Simulation summary

Compound, Symmetry, Theory, Formation enthalpy [eV per atom], lab value
CdGeP2 chalcopyrite, -, r²SCAN+rVV10, -0.2, "formation enthalpy -97.2 kJ/mol, or -0.252 eV/atom"
InLu, P4/mmm, DFT-r2SCAN, -0.5, -
RbCO2F, Pnma, DFT-r2SCAN, -2.0, -
RuNdCa2O6, Pc, DFT-r2SCAN, -2.7, -
Sc2C3N6, R-3c, DFT-r2SCAN, -0.9, -
Cr3V, Fm-3m, OFR2, 0.0, -
Ca3As2P, P-62m, DFT-r2SCAN, -1.3, -
orthorhombic CoLa2O4, -, DFT-r2SCAN, -2.9, -
CaBa3O4, Amm2, DFT-r2SCAN, -2.8, -
VY3O6, R-3, DFT-r2SCAN, -3.6, -
Nb8La3O24, C2/m, DFT-r2SCAN, -3.1, -
AlSiS, Cmcm, DFT-r2SCAN, -0.6, -
Mn2FeGa3, Cmce, DFT-r2SCAN, -0.2, -
Cu2LiP2, I4/mmm, DFT-r2SCAN, -0.4, -
FeBaO3, Pm-3m, DFT-PBEsol, -2.0, -
Ca3MnZr4F24, Pm-3m, DFT-r2SCAN, -4.0, -
MnNbB3, Cmcm, DFT-r2SCAN, -0.6, -
SnCuTb3S7, P6_3, DFT-r2SCAN, -1.7, -
AuLaSb2, P4/nmm, r²SCAN+rVV10, -0.9, -
V2GeN, P6_3/mmc, DFT-r2SCAN, -0.8, -
Y5Ge6, Cmmm, DFT-r2SCAN, -0.9, -
alpha-Al2O3, R-3c, DFT-HSE06, -3.2, "formation enthalpy -1674.8 kJ/mol (corundum, 298 K)"
Ga2ZnS4, P-42m, DFT-r2SCAN, -0.9, -
Zn9Cu2Ca, I4_1/amd, DFT-r2SCAN, -0.2, -